DFT results

* intermetallic Li2IrIn (space group No. 216): HSE06 (remark: not checked against measurements) ρ₀λ product (constant mean free path approximation) 11.3 ×10⁻¹⁶ Ω m²
* reaction Co(tmeda)Cl* → CoCl* + tmeda* on Al/Co-terminated CoAl(110), tmeda: tetramethylethylenediamine: r2SCAN+rVV10//rev-vdW-DF2 (remark: this method puts whole depositions too far uphill; the energy of spin polarization is rev-vdW-DF2's; the program warned about an electronic state; the slab's lower magnetic state isn't used) reaction energy E_rxn, non-interacting separate adsorbates 0.60 eV
* InGaZnO4 (amorphous, low density, 5.24 g/cm³), O atom (bonded to 2 In and 1 Ga; to 2 In, 1 Ga and 1 Zn without the defect; 3.34 Å from the defect) at interstitial H (charge -1; as H on metal; nearest metals Ga at 1.5 Å, Ga at 2.8 Å, Zn at 3.0 Å, Ga at 3.1 Å and Zn at 3.7 Å): HSE06 on r2SCAN geometries (remark: such values missed their lab check; a learned potential made the glass; usually not the lowest form at this charge) ¹⁷O QCC (C_Q) 3.53 MHz
* amorphous multicomponent oxide with In, Ga and Zn cations in a mole ratio of 1:3:2, Zn atom (with a share of the trapped electrons; neighbours O at 1.94 and 1.98 Å; nearest metal Ga at 2.43 Å; 1.22 Å from the defect) at an O vacancy holding one H (charge -1; as H on metal; the missing O was bonded to 2 Ga and 1 Zn; nearest metals Zn at 1.2 Å, Ga at 1.8 Å, Ga at 2.2 Å, Zn at 3.1 Å and Zn at 3.6 Å): r²SCAN (remark: such values missed their lab check; a learned potential made the glass; metals trap two of the electrons, and in HSE06 such forms are almost never as stable as charge +1; includes a lasting rearrangement of the glass) ⁶⁷Zn NQCC (C_Q) 44.9 MHz, electric-field-gradient (EFG) asymmetry η 0.24